Computed values

Within harmonic transition-state theory on r2SCAN+rVV10//rev-vdW-DF2, the reaction Hf(NH2)CpCl* → Hf(NH2)Cl* + (Cp)* on Hf/N-terminated HfN(100) (remark: the same calculation in rev-vdW-DF2 missed its lab check on barriers; a much lower path may exist) is found to have a log10 of the forward rate constant in s⁻¹ (200 °C) of -1.2, a log10 of the forward rate constant in s⁻¹ (300 °C) of 1.3, a log10 of the forward rate constant in s⁻¹ (400 °C) of 3.0 and a log10 of the backward rate constant in s⁻¹ (300 °C, per site at unit coverages) of 3.3.